Computed values

r2SCAN gives TaB2 (I4_1/amd) a ħω_p of 8.9 eV, a r.m.s. band velocity at the Fermi level of 0.97 ×10⁶ m/s, a D(EF) including both spins of 0.29 per eV per atom, an electron-phonon coupling parameter λep of 0.77, an electron–phonon transport coupling constant λtr of 0.76 and a phonon energy ħω where cumulative λtr(ω) reaches λtr/2 of 19 meV.
HSE06 + spin-orbit coupling gives Ag2HgGeS4 (I-42m) an intrinsic σ/τ along the a axis at 900 K of 0.0044 ×10¹⁸ per Ω m s and an intrinsic σ/τ along c at 900 K of 0.0036 ×10¹⁸ per Ω m s.